First-principles data

gas-phase fragmentation [LaH2(OH)]⁺ (rearranged structure) → H⁺ + LaH(OH); ωB97M-V//ωB97X-D3(BJ) (remark: not checked against measurements); dissociation energy D_0 10.17 eV
C2/m β-Ga2O3 with 1.67% Ge substitution on the Ga sublattice (6.3×10²⁰ dopants/cm³), ordered array of neutral impurities, 4 nearest-neighbor O, pure host's r2SCAN lattice, local symmetry Cs, spin-orbit coupling neglected; DFT (r2SCAN) (remark: the same calculation in HSE06 missed its lab check; another form is close in energy, and other methods may prefer it); computed electron-induced band gap change in the pristine host (jellium model, equal carrier density) -0.008 eV; upward shift of the absorption onset energy (pristine host, same electron density, uniform neutralising background) 0.840 eV; conductivity effective mass of the undoped host with an equal electron concentration in jellium 0.389 mₑ; unscreened ωp of the jellium-compensated pristine host at equal electron concentration 1.50 eV
amorphous indium gallium zinc oxide with an atomic ratio of In:Ga:Zn = 1:1:2, O atom (bonded to 1 Ga and 2 Zn; 3.35 Å from the defect) at interstitial H (charge -1; as H on metal; nearest metals Zn at 1.5 Å, In at 2.0 Å, In at 3.3 Å, Zn at 3.6 Å and In at 3.7 Å); HSE06 on r2SCAN geometries (remark: such values missed their lab check; a learned potential made the glass; usually not the lowest form at this charge; includes a lasting rearrangement of the glass); ¹⁷O quadrupolar coupling constant C_Q 6.68 MHz
the reaction HCHO* → HCO* + H* on Mo(111); r2SCAN+rVV10//rev-vdW-DF2 (remark: not checked against measurements); reaction energy E_rxn, non-interacting separate adsorbates 0.00 eV